Simulation summary

According to PET-OMAD-S (machine-learned potential), orthorhombic AgCuO (Cmme) (external pressure of 5 GPa) (remark: without LO-TO splitting) has a top zone-centre optical mode of 664 cm^-1.
At the DFT-r2SCAN level, rhombohedral CuAlTi₂O₆ (R3) (-0.75% biaxial strain parallel to (0001)) (remark: without LO-TO splitting) shows a top zone-centre optical mode of 738 cm^-1.